Simulation summary

LaRuSi2 [P21/m], (010) surface, 4.1 Å film by DFT (PBEsol) → E_surf 1.49 J m-2
CoCu [R-3m], (0001) surface, 16.4 Å film by hybrid DFT (HSE06) (remark: doubtful: it includes the strain energy of another functional's geometry) → E_surf 1.04 J m-2
MgAg2TiS4 [I-4, No. 82], (100) surface plane, slab thickness = 5.6 Å by DFT (r2SCAN) → E_surf 0.43 J m-2
La2NiCuO6 [R-3, No. 148], (11-20) surface plane, slab thickness = 5.4 Å by DFT (PBEsol) → E_surf 1.07 J m-2
V4Al3 [I4/mmm], (100) surface, 4.7 Å film by DFT (PBEsol) → E_surf 2.49 J m-2
SrHfPt [P4/nmm], (100) surface, 9.3 Å film by DFT (LDA) (remark: doubtful: it includes the strain energy of another functional's geometry) → E_surf 1.45 J m-2
SrCo2Sb2 [I4/mmm, No. 139], (100) surface plane, slab thickness = 8.6 Å by hybrid DFT (HSE06) (remark: doubtful: it includes the strain energy of another functional's geometry) → E_surf 0.34 J m-2
Ta5Nb4Pt [P4/mmm, No. 123], (110) surface plane, slab thickness = 9.3 Å by DFT (PBEsol) → E_surf 2.45 J m-2
Cu8Se [I4/mmm, No. 139], (100) surface plane, slab thickness = 7.8 Å by optPBE-vdW (remark: doubtful: it includes the strain energy of another functional's geometry) → E_surf 0.92 J m-2
Ga2SSe2 [Cm, No. 8], (010) surface plane, slab thickness = 7.5 Å by hybrid DFT (HSE06) → E_surf 0.30 J m-2
ordered CaGa1.5Al0.5 [Cm, No. 8], (010) surface plane, slab thickness = 6.7 Å by r2SCAN+D3(BJ) → E_surf 1.12 J m-2
Na2CrF4 [P21/c], (010) surface, 14.0 Å film by MACE-MPA-0 (machine-learned potential) → E_surf 0.40 J m-2
A15 molybdenum, (001) surface plane, slab thickness = 5.6 Å by MEAM (force field) → E_surf 2.89 J m-2 [observed: Mo (phase not stated): mean surface energy = 2.63 J/m² (at melting point, in vacuum, zero creep)]
Hf6Zr2N [Fm-3m], (111) surface, 5.1 Å film by optB88-vdW (remark: doubtful: it includes the strain energy of another functional's geometry) → E_surf 1.86 J m-2
In4SbTe3 [I4/mmm], (100) surface, 15.3 Å film by hybrid DFT (HSE06) (remark: doubtful: it includes the strain energy of another functional's geometry) → E_surf 0.23 J m-2
CoTi2Se4 [C2/m, No. 12], (001) surface plane, slab thickness = 10.7 Å by DFT (PBEsol) → E_surf 1.34 J m-2
ScHf3C2S2 [P3m1, No. 156], (11-20) surface plane, slab thickness = 5.0 Å by DFT (r2SCAN) → E_surf 2.41 J m-2
Pd2AgZn6 [P-62m, No. 189], (10-10) surface plane, slab thickness = 12.8 Å by DFT (r2SCAN) → E_surf 1.22 J m-2
CaCu2Si [R-3m, No. 166], (10-10) surface plane, slab thickness = 3.5 Å by DFT (PBEsol) → E_surf 1.40 J m-2
Rh5Zn [P4/mmm], (101) surface, 13.1 Å film by optB86b-vdW (remark: doubtful: it includes the strain energy of another functional's geometry) → E_surf 2.60 J m-2
CaCu2As2 [P-3m1], (11-20) surface, 6.0 Å film by PET-OMAD-S (machine-learned potential) → E_surf 0.76 J m-2
TiPd2In [P63/mmc, No. 194], (10-10) surface plane, slab thickness = 11.4 Å by DFT (LDA) (remark: doubtful: it includes the strain energy of another functional's geometry) → E_surf 2.11 J m-2
Ti3VAl2N2 [P3m1, No. 156], (11-20) surface plane, slab thickness = 7.3 Å by DFT (PBEsol) → E_surf 2.49 J m-2
Mn2Zr2CGe2 [I4/mmm, No. 139], (100) surface plane, slab thickness = 9.5 Å by MACE-MPA-0 (machine-learned potential) → E_surf 1.57 J m-2
Au6Cu5In [P2/m, No. 10], (001) surface plane, slab thickness = 19.9 Å by DFT (PBEsol) → E_surf 1.35 J m-2
ordered CdS0.2Te0.8 [Imm2, No. 44], (100) surface plane, slab thickness = 9.0 Å by mBEEF (remark: doubtful: it includes the strain energy of another functional's geometry) → E_surf 0.22 J m-2
Sc2Ir6B [Fm-3m, No. 225], (111) surface plane, slab thickness = 13.8 Å by DFT (r2SCAN) → E_surf 2.59 J m-2
MgLa2Co2 [P4/mbm], (101) surface, 8.7 Å film by PET-OMat-S (machine-learned potential) → E_surf 0.62 J m-2
Mg3IrAu2 [P4/mmm, No. 123], (110) surface plane, slab thickness = 11.0 Å by DFT (r2SCAN) → E_surf 1.29 J m-2
V4Co5 [I4/mmm, No. 139], (110) surface plane, slab thickness = 10.7 Å by DFT (PBEsol) → E_surf 3.19 J m-2
Pd3Zn2Al2 [R-3m, No. 166], (0001) surface plane, slab thickness = 20.4 Å by WC (remark: doubtful: it includes the strain energy of another functional's geometry) → E_surf 1.45 J m-2
La2Pd2Cu [Immm, No. 71], (100) surface plane, slab thickness = 9.1 Å by PET-OMat-S (machine-learned potential) → E_surf 0.89 J m-2